DFT results

Crystal  Space group  System  Functional  Remark  Result
lanthanum diantimonide  Cmce  (1 1 0) face, top layer LaSb (out of LaSb2), then Sb (out of LaSb2) and LaSb2  r²SCAN+rVV10  -  out-of-plane displacement of outer lanthanum atoms (positive away from the slab centre) -0.25 Å; out-of-plane displacement of outer antimony atoms (positive away from the slab centre) -0.13 Å
wollastonite (calcium metasilicate)  P-1  (0 1 0) face, top layer Si, then CaO  DFT (r2SCAN)  -  E_surf 1.3 J/m²
potassium tellurite  P-3  antisite tellurium on the potassium sublattice, crystallographic site 1b, atomic coordinates (0, 0, 0.5)  r²SCAN with HSE06 band edges  -  zero-phonon line energy E_ZPL for capture of an electron by the defect with charge 0 2.52 eV; relaxation energy for electron capture in charge state 0 1.48 eV; average vibrational quantum for electron capture by a centre of charge 0 34 meV; classical electron capture barrier for charge state 0 0.18 eV; peak photon energy emitted if electron capture by the 0 charge state is radiative 1.04 eV; emission FWHM at 300 K for electron capture in charge state 0 0.69 eV
Heusler Cu2TiAl  -  neutral aluminum-site vacancy, Al-rich conditions  DFT (r2SCAN)  ends as Cu on Al's site beside a vacancy of Cu  defect formation energy 1.8 eV
Ag2CdSiSe3S  Cm  Si vacancy  r²SCAN+rVV10 with HSE06 band edges  -  N_unpaired (q = +2) 0.00; N_unpaired (q = +1) 1; N_unpaired (q = 0) 0.00; N_unpaired (q = -1) 1; N_unpaired (q = -2) 0.00
wurtzite beryllium oxide  P6_3mc  zinc diffusing interstitially, q=+2  hybrid DFT (HSE06)  -  migration barrier within the (0 0 1) plane 1.15 eV
PbSnIBr3  Cmcm  -  r²SCAN+rVV10  -  atomic volume 38 Å³/atom
SrCuSF  P4/nmm  vanadium substituting for copper, at the defect's most favorable μ limit  r²SCAN with HSE06 band edges  further charges may be stable  formation energy at the VBM for charge state +2 0.99 eV; formation energy at the VBM for charge state +1 1.61 eV; formation energy at the VBM for charge state 0 3.41 eV; formation energy at the VBM for charge state -1 5.69 eV; formation energy at the VBM for charge state -2 8.69 eV
RbTl2PaCl8  P2/m  -  r²SCAN+rVV10  -  theoretical bandgap 1.4 eV
Zr2Zn  I4/mmm  (1 0 1) face, top layer Zr, then Zn  DFT (r2SCAN)  -  E_surf 1.9 J/m²
alpha-vanadium pentoxide  -  molybdenum substituting for vanadium  hybrid DFT (HSE06)  further charges may be stable  (0/+) defect level above the top of the valence band 2.40 eV; (0/+) defect level below the bottom of the conduction band 0.86 eV
ZnTeI  C2/m  -  r²SCAN+rVV10  -  theoretical bandgap 1.4 eV